First-principles data

1. Si (silicon), B substitutional paired with a Cr interstitial, charge +1, spin 2, about Cs symmetry, nucleus: Si with 4 Si at 2.35 to 2.36 Å, 4.81 Å from the atom with the most spin, mean of 3 alike: PBEsol on HSE06 geometries atomic spin population (Voronoi partitioning) 0.028 electrons
2. amorphous multicomponent oxide with In, Ga and Zn cations in a mole ratio of 1:1:4, O atom (neighbours Ga at 1.86 Å (which has 4 O), Zn at 2.07 Å (4 O), Zn at 2.09 Å (4 O), In at 2.19 Å (5 O); 2.15 Å from the defect) at an O vacancy (charge 0; the missing O was bonded to 1 In, 1 Ga and 1 Zn; nearest metals In at 1.9 Å, Zn at 2.0 Å, Ga at 2.0 Å, Zn at 3.2 Å and Zn at 3.3 Å): r2SCAN ΔSCF (remark: not checked against measurements; a learned potential made the glass; it may ionize in a larger cell) O 1s XPS binding energy shift vs. the mean over O atoms in the defect-free film 0.44 eV
3. Cu (copper) (Fm-3m), indium as a solute on the (111) face, surface: unreconstructed (557), step type: A, terrace width: 12.4 Å, step length per In: 7.6 Å, site: step-attached adatom: DFT (PBEsol) height relative to the unrelaxed step edge 0.16 Å, signed horizontal distance from the ideal, unrelaxed step edge (downhill positive) 2.28 Å, minimum In-Cu distance 2.64 Å
4. reaction MoCl5(NCO)(g) + e⁻ → MoCl4(NCO)(g) + Cl⁻(g): ωB97M-V//ωB97X-D3(BJ) (remark: not checked against measurements; far from the other functionals) thermodynamic threshold (T = 0 K) -2.57 eV